Simulation summary

Task: estimate the DFT (PBEsol) result for Ba2TiOS3 [Immm].
Answer: calculated smallest valence-to-conduction band gap at the same k-point 0.777 eV

Q: What does optB88-vdW give for IAtCl2 [P-1] (under 0.5 GPa)?
A: The calculated smallest valence-to-conduction band gap at the same k-point is 0.778 eV.

Task: estimate the DFT (PBEsol) result for Rb2PbTe2 [Ibam] (+1.5% (001) biaxial strain, out-of-plane dimension fixed).
Answer: calculated smallest valence-to-conduction band gap at the same k-point 1.527 eV

Q: What does r2SCAN+rVV10 give for K5AgO2Se [P4/mmm]?
A: The calculated smallest valence-to-conduction band gap at the same k-point is 1.843 eV.